SrH2PbO2Br2 in Cm; HSE03; calculated electronic band gap: 4.04 eV